{"compound": "B2 Mn1 O6 V1", "space_group": "R-3", "system": "In on the vanadium site, 1 in every 4 substituted", "method": "GGA-PBE", "DOS within ~0.4 eV of E_F [states/eV per atom]": 0.316, "electron spin polarization in an energy window around E_F [%]": 99.97, "total spin moment per cell [Bohr magnetons]": 22, "maximum spin magnetic moment on a single atom [Bohr magnetons]": 3.763}
{"compound": "Si4 Ta1 Ti1", "space_group": "Amm2", "system": "neutral Si vacancy (site 2 of 4), 30-site supercell", "method": "rev-vdW-DF2", "DOS within ~0.4 eV of E_F [states/eV per atom]": 0.317}
{"compound": "Ca1 Cu1 P1", "space_group": "P6_3/mmc", "system": "neutral Ca vacancy, 24-site supercell", "method": "r²SCAN", "DOS within ~0.4 eV of E_F [states/eV per atom]": 0.202}
{"compound": "As1 Ga1 In3 N3", "space_group": "Pm", "system": "Cd on the In site (next to 3 N), 8.33% Cd doping", "method": "WC", "remark": "doubtful: the cells may differ in a second way, such as a distortion that only some of them made, so their differences needn't come from the stated change", "DOS within ~0.4 eV of E_F [states/eV per atom]": 0.095}
{"compound": "C1 Ge1 Si2", "space_group": "P3m1", "method": "r²SCAN", "DOS within ~0.4 eV of E_F [states/eV per atom]": 0.145}
{"compound": "B2 CoAl", "space_group": "Pm-3m", "method": "GGA-PBE", "DOS within ~0.4 eV of E_F [states/eV per atom]": 0.429}
{"compound": "Al6 Ta1 Ti1", "space_group": "Cmmm", "method": "GGA-PBEsol", "DOS within ~0.4 eV of E_F [states/eV per atom]": 0.315}
{"compound": "Ga2 Sr1", "space_group": "P6/mmm", "method": "MS2", "DOS within ~0.4 eV of E_F [states/eV per atom]": 0.437}
{"compound": "Nb1 Se2 Te2 W1", "space_group": "P3m1", "method": "PBE+D3(BJ)", "remark": "doubtful", "DOS within ~0.4 eV of E_F [states/eV per atom]": 0.457}
{"compound": "Co1 Si1 V1", "space_group": "Pnma", "method": "GGA-PBE", "DOS within ~0.4 eV of E_F [states/eV per atom]": 0.741}
{"compound": "Al1 As1 Ga1 N1", "space_group": "P3m1", "method": "GGA-PBEsol", "DOS within ~0.4 eV of E_F [states/eV per atom]": 0.137}
{"compound": "Au5 Sr1", "space_group": "P6/mmm", "method": "LDA+SOC", "DOS within ~0.4 eV of E_F [states/eV per atom]": 0.356}
{"compound": "Nb3 Se8 Ta1", "space_group": "P2/m", "system": "neutral Se vacancy (site 4 of 4), 24-site supercell", "method": "r²SCAN", "DOS within ~0.4 eV of E_F [states/eV per atom]": 0.568}
{"compound": "Ir1 O8 Ru2 W1", "space_group": "Cmmm", "system": "neutral O vacancy (next to 1 Ir and 2 Ru), 24-site supercell", "method": "GGA-PBEsol", "DOS within ~0.4 eV of E_F [states/eV per atom]": 0.565}
{"compound": "Ge4 Sn1", "space_group": "I-4m2", "system": "Sb on the Ge site (site 2 of 5), 12.5% Sb doping", "method": "AM05", "DOS within ~0.4 eV of E_F [states/eV per atom]": 0.296}
{"compound": "Al2 Th3", "space_group": "P4/mbm", "system": "Y on the Th site (14-fold site), 1 in every 18 substituted", "method": "r²SCAN", "remark": "doubtful: the cells may differ in a second way, such as a distortion that only some of them made, so their differences needn't come from the stated change", "DOS within ~0.4 eV of E_F [states/eV per atom]": 1.133}
{"compound": "AuMnSn", "space_group": "F-43m", "system": "neutral Sn vacancy, 24-atom cell", "method": "BLYP", "DOS within ~0.4 eV of E_F [states/eV per atom]": 0.395, "electron spin polarization in an energy window around E_F [%]": -6.04, "total spin moment per cell [Bohr magnetons]": 32.42, "maximum spin magnetic moment on a single atom [Bohr magnetons]": 4.008}
{"compound": "lautite (CuAsS)", "system": "neutral As interstitial, 24-site supercell", "method": "r²SCAN", "DOS within ~0.4 eV of E_F [states/eV per atom]": 0.132}
{"compound": "Ag1 Au1 In2 Sn1", "space_group": "Amm2", "method": "PBE+D3", "remark": "doubtful", "DOS within ~0.4 eV of E_F [states/eV per atom]": 0.376}
{"compound": "Ag1 Bi2 Ir1 Lu2", "space_group": "R3m", "system": "neutral Lu antisite on the Ir site, 24-site supercell", "method": "GGA-PBE", "DOS within ~0.4 eV of E_F [states/eV per atom]": 0.390}
{"compound": "B1 HfC", "system": "neutral Hf interstitial, 32-site supercell", "method": "r²SCAN", "DOS within ~0.4 eV of E_F [states/eV per atom]": 0.203}
{"compound": "SnSiGe2", "space_group": "P-4m2", "method": "GGA-PBE", "DOS within ~0.4 eV of E_F [states/eV per atom]": 0.059, "formation energy referenced to the F-43m phases of SiGe and SnGe [meV/atom]": 48.85}
{"compound": "NbN", "space_group": "Fm-3m", "method": "rVV10", "DOS within ~0.4 eV of E_F [states/eV per atom]": 0.516}
{"compound": "LiAgTa2Te6", "space_group": "C2/m", "method": "GGA-PBE", "DOS within ~0.4 eV of E_F [states/eV per atom]": 0.223}
{"compound": "Cu1 S1", "space_group": "P4_2/mmc", "system": "Ag on the Cu site, 1 in every 16 substituted", "method": "r2SCAN+rVV10", "DOS within ~0.4 eV of E_F [states/eV per atom]": 0.383}
{"compound": "Ni1 Ti2", "space_group": "Fm-3m", "method": "LDA", "DOS within ~0.4 eV of E_F [states/eV per atom]": 1.568}
{"compound": "Fe1 In1 O3", "space_group": "P6_3/mmc", "system": "Cl on the O site (4-fold site), 16.7% Cl doping", "method": "LDA", "DOS within ~0.4 eV of E_F [states/eV per atom]": 0.598, "electron spin polarization in an energy window around E_F [%]": -69.34, "total spin moment per cell [Bohr magnetons]": 6.354, "maximum spin magnetic moment on a single atom [Bohr magnetons]": 3.520}
{"compound": "C1 Pb2 Se2", "space_group": "I-4m2", "system": "N on the C site, 1 in every 5 substituted", "method": "revPBE+D3(BJ)", "DOS within ~0.4 eV of E_F [states/eV per atom]": 0.278}
{"compound": "rhombohedral Sb", "space_group": "R-3m", "system": "neutral B interstitial, 32-atom cell", "method": "r²SCAN", "DOS within ~0.4 eV of E_F [states/eV per atom]": 0.332}
{"compound": "Ge1 Sn1", "space_group": "Iba2", "method": "GGA-PBE", "DOS within ~0.4 eV of E_F [states/eV per atom]": 0.257}
{"compound": "pyrite-type PtSb2", "space_group": "Pa-3", "method": "GGA-PBEsol", "DOS within ~0.4 eV of E_F [states/eV per atom]": 0.174}
{"compound": "G-phase Ta6Ni16Si7", "system": "Bi on the Si site (site 1 of 2), 1 in every 7 substituted", "method": "GGA-PBEsol", "DOS within ~0.4 eV of E_F [states/eV per atom]": 0.720}